Simulation summary

1. β-Si<sub>3</sub>N<sub>4</sub>, under uniaxial strain of +3.6% in the [1-100] direction: CHGNet 0.3.0 (machine-learned potential) strain energy 10.39 meV atom⁻¹, uniaxial stress (+ tensile, − compressive) 8.734 GPa
2. Ba2ZrTiO6 in P4/mmm, +3% uniaxial strain along [001]: PET-OMat-S+D3(BJ) (machine-learned potential) strain energy 5.152 meV atom⁻¹, uniaxial stress (+ tensile, − compressive) 3.080 GPa
3. CuBiS2 in Pnma, +3% uniaxial strain along [100]: PET-OMAD-S (machine-learned potential) strain energy 4.077 meV atom⁻¹, uniaxial stress (+ tensile, − compressive) 1.974 GPa
4. HfTiO<sub>4</sub> in I-4m2, no. 119, (100) in-plane biaxial strain of -3%: SevenNet-0 (machine-learned potential) strain energy 23.61 meV atom⁻¹, mean biaxial stress (tension positive) -10.15 GPa
5. In<sub>4</sub>PAs<sub>3</sub> in R3m, no. 160, under uniaxial strain of -2.4% in the [11-20] direction: MACE-MPA-0 (machine-learned potential) strain energy 3.338 meV atom⁻¹, uniaxial stress (+ tensile, − compressive) -1.549 GPa
6. Ag2ZnSnTe4 in I-42m, -4.5% uniaxial strain along [001], other dimensions held: DFT (PBE) strain energy 11.45 meV atom⁻¹, uniaxial stress (+ tensile, − compressive) -2.486 GPa
7. Sn<sub>2</sub>Si<sub>3</sub>Ge<sub>5</sub> in Imm2, no. 44, [010] axis strained by +3%, remaining dimensions unchanged: r2SCAN meta-GGA strain energy 9.006 meV atom⁻¹, uniaxial stress (+ tensile, − compressive) 4.068 GPa
8. InGa<sub>3</sub>O<sub>6</sub> in Cm, no. 8, (010) in-plane biaxial strain of -1%: DFT (PBE) strain energy 2.078 meV atom⁻¹, mean biaxial stress (tension positive) -2.822 GPa
9. Sn5GeSi10 in P2, +1% biaxial strain in the (100) plane: r2SCAN meta-GGA strain energy 1.885 meV atom⁻¹, mean biaxial stress (tension positive) 1.271 GPa
10. GeSiO<sub>4</sub> in P321, no. 150, (0001) in-plane biaxial strain of -1%: PET-OMat-S (machine-learned potential) strain energy 0.714 meV atom⁻¹, mean biaxial stress (tension positive) -0.687 GPa
11. BiCuSeO in P4/nmm, no. 129, under uniaxial strain of +1.6% in the [100] direction: DFT (PBE) strain energy 1.141 meV atom⁻¹
12. TiWAl2 in Pmmm, +6.75% shear strain between [001] and [010]: PET-OMat-S (machine-learned potential) strain energy 22.63 meV atom⁻¹, stress in shear 6.797 GPa
13. Al<sub>4</sub>TiC<sub>4</sub> in P-3m1, no. 164, under uniaxial strain of +1% in the [1-100] direction: PET-OMat-S (machine-learned potential) strain energy 0.996 meV atom⁻¹, uniaxial stress (+ tensile, − compressive) 2.820 GPa
14. GaAl4P3As2 in Imm2, +1% biaxial strain in the (001) plane: GFN1-xTB (tight binding) strain energy 1.266 meV atom⁻¹, mean biaxial stress (tension positive) 0.922 GPa
15. Co3NiSi4 in R3, -4.5% uniaxial strain along [1-100]: DFT (PBEsol) (remark: doubtful) strain energy 23.34 meV atom⁻¹
16. InGaAl₂P₄ (indium gallium aluminum phosphide) in P3m1, +1.5% equibiaxial strain in (0001): PET-OMat-S (machine-learned potential) strain energy 4.954 meV atom⁻¹, mean biaxial stress (tension positive) 2.325 GPa
17. MnFe<sub>2</sub>Ni<sub>3</sub> in P4/mmm, no. 123, (001) in-plane biaxial strain of -1.6%: MEAM (force field) strain energy 6.028 meV atom⁻¹, mean biaxial stress (tension positive) -5.371 GPa
18. RuCuAg in I4mm, no. 107, (110) in-plane biaxial strain of +1.5%: PET-OMat-S (machine-learned potential) strain energy 2.219 meV atom⁻¹, mean biaxial stress (tension positive) 1.634 GPa
19. In<sub>5</sub>Al<sub>2</sub>PAs<sub>6</sub> in Imm2, no. 44, (001) in-plane biaxial strain of -1%: DFT (PBEsol) strain energy 1.425 meV atom⁻¹, mean biaxial stress (tension positive) -0.865 GPa
20. MgCd2ZnS4 in P3m1, -3.6% uniaxial strain along [11-20], other dimensions held: DFT (PBEsol) strain energy 9.204 meV atom⁻¹, uniaxial stress (+ tensile, − compressive) -3.405 GPa
21. Ga<sub>5</sub>P<sub>3</sub>As<sub>2</sub> in R3m, no. 160, [1-100] axis strained by -4.5%, remaining dimensions unchanged: GFN1-xTB (tight binding) strain energy 18.24 meV atom⁻¹, uniaxial stress (+ tensile, − compressive) -5.864 GPa
22. Ca<sub>3</sub>Ag<sub>3</sub>P<sub>2</sub>As in P-6, no. 174, under uniaxial strain of -3% in the [1-100] direction: DFT (PBEsol) strain energy 6.627 meV atom⁻¹, uniaxial stress (+ tensile, − compressive) -3.615 GPa
23. NaFeMnO4 in Imma, -0.75% uniaxial strain along [001]: PET-OMat-S (machine-learned potential) strain energy 0.184 meV atom⁻¹, uniaxial stress (+ tensile, − compressive) -0.650 GPa
24. CdS in P6<sub>3</sub>mc, no. 186, strained +1.2% in shear between [11-20] and [1-100]: CHGNet 0.3.0 (machine-learned potential) strain energy 0.093 meV atom⁻¹, stress in shear 0.174 GPa
25. MnCu<sub>5</sub> in P2/m, no. 10, under uniaxial strain of +2.25% in the [001] direction: MACE-MPA-0 (machine-learned potential) strain energy 3.751 meV atom⁻¹, uniaxial stress (+ tensile, − compressive) 4.278 GPa
26. corundum-type In<sub>2</sub>O<sub>3</sub>, +2% biaxial strain parallel to (11-20), zero out-of-plane strain: DFT (PBEsol) (remark: doubtful) strain energy 10.30 meV atom⁻¹
27. InGa5As6 in P3m1, -3% uniaxial strain along [0001]: MACE-MPA-0+D3(BJ) (machine-learned potential) strain energy 9.261 meV atom⁻¹, uniaxial stress (+ tensile, − compressive) -4.165 GPa
28. ZrTiO<sub>4</sub> in Cm, no. 8, under uniaxial strain of +1.6% in the [010] direction: DFT (PBEsol) strain energy 1.856 meV atom⁻¹, uniaxial stress (+ tensile, − compressive) 3.017 GPa
29. Pd<sub>2</sub>InAl<sub>3</sub> in Fmm2, no. 42, (100) in-plane biaxial strain of +2%: DFT (PBEsol) (remark: doubtful) strain energy 6.871 meV atom⁻¹
30. W<sub>2</sub>MoS<sub>3</sub>Se<sub>3</sub> in Cm, no. 8, (001) in-plane biaxial strain of +1.6%: PET-OMat-S+D3(BJ) (machine-learned potential) strain energy 3.680 meV atom⁻¹, mean biaxial stress (tension positive) 1.897 GPa
31. wurtzite CdTe in P63mc, +1.6% biaxial strain in the (0001) plane, other dimensions held: r2SCAN+rVV10 strain energy 4.506 meV atom⁻¹, mean biaxial stress (tension positive) 1.437 GPa
32. PbZnSSe in P3m1, no. 156, under uniaxial strain of -1.5% in the [0001] direction: rev-vdW-DF2 strain energy 0.356 meV atom⁻¹, uniaxial stress (+ tensile, − compressive) -0.210 GPa